1. wolframite-type magnesium molybdate: MACE-MPA-0 (machine-learned potential) shear modulus (Hill average) 49.50 GPa, Young's modulus (Hill average) 131.0 GPa, Poisson's ratio (Hill average) 0.324